Simulation summary

Hf2 Te11 (space group C2/m, no. 12), scheme: MBD-FI, parts: layers by HSE06+TS (on r2SCAN+D4's structures) -> E$_{exf}$ (HSE06+TS) 16.4 meV/Å^2
Bi1 O5 Re1 (space group P$\bar{1}$, no. 2), scheme: MBD-FI, parts: layers by HSE06+TS (on r2SCAN+rVV10's structures) -> E$_{exf}$ (HSE06+TS) 19.6 meV/Å^2
ZrCl4 (space group P21212), scheme: MBD-FI, parts: layers by HSE06+TS (on r2SCAN+rVV10's structures) -> E$_{exf}$ (HSE06+TS) 14.1 meV/Å^2
portlandite slaked lime, scheme: MBD-FI, parts: layers by HSE06+TS (on r2SCAN+rVV10's structures) -> E$_{exf}$ (HSE06+TS) 53.3 meV/Å^2
H2 Na1 O4 Sb1 (space group C2/m, no. 12), scheme: MBD-FI, parts: layers by HSE06+TS (on r2SCAN+rVV10's structures) (remark: unreliable with an alkali metal) -> E$_{exf}$ (HSE06+TS) 62.1 meV/Å^2
vanadium(V) oxide (space group Pnma, no. 62), scheme: MBD-FI, parts: layers by HSE06+TS (on r2SCAN+U+rVV10's structures) -> E$_{exf}$ (HSE06+TS) 28.7 meV/Å^2
α-antimony(III) telluride, scheme: MBD-FI, parts: layers by HSE06+TS (on r2SCAN+D4's structures) -> E$_{exf}$ (HSE06+TS) 16.9 meV/Å^2
Cs1 Ge3 Ni3 (space group P$\bar{3}$m1, no. 164), scheme: MBD-FI, parts: layers by HSE06+TS (on r2SCAN+rVV10's structures) (remark: unreliable with an alkali metal) -> E$_{exf}$ (HSE06+TS) 37.7 meV/Å^2